Q: What does transition-state theory on rev-vdW-DF2//r²SCAN+rVV10 give for the reaction Si3H8(g) → SiH(SiH3)2* + H* (dissociative adsorption) at the two atoms of one dimer (bare Si and bare Si) on otherwise H-covered Si(001)-2×1 (2.36 nm² cell) (remark: r2SCAN+rVV10 missed its lab check on barriers)?
A: The log10 k (s⁻¹) for barrier crossing from the adsorbed state, 800 °C is 11.9 and the log10 k (s⁻¹) for barrier crossing from the adsorbed state, 1000 °C is 12.1.

Q: What does transition-state theory on HSE06-D3(BJ)//r²SCAN+rVV10 give for the etch step (*Si)GeCl3 → *SiCl + GeCl2(g) (GeCl2 leaving; once the site has reacted with 2 Cl2) on Si$_{0.5}$Ge$_{0.5}$(100)(2×1) with one Cl per dimer atom (at a site where one Ge atom starts bonded to Cl at 2.17, Cl at 2.17, Cl at 2.17, Si at 2.52 Å, 1.22 nm² cell) (remark: r2SCAN+rVV10 missed its lab check on barriers; includes the strain of a crowded layer; one random arrangement of the alloy)?
A: The log10 of the unimolecular rate constant in s⁻¹ at 25 °C, intermediate to transition state is 9.3, the log10 of the unimolecular rate constant in s⁻¹ at 250 °C, intermediate to transition state is 10.8 and the log10 of the unimolecular rate constant in s⁻¹ at 600 °C, intermediate to transition state is 11.7.